Calculated properties

[GFN1-xTB (tight binding)] orthorhombic CoNi₃Si₈ in Pmmm, +1.2% [001] uniaxial strain: energy relative to the unstrained cell = 0.454 meV/atom, uniaxial stress, positive in tension = 0.881 GPa
[DFT-PBE] CuZn2O3 in P3m1: density = 5.510 g/cm³, mean distance to the nearest neighbour = 1.980 Å, lattice constant a = 3.252 Å, lattice constant c = 7.974 Å, mean distance from the Cu site to its 4 nearest neighbours = 1.988 Å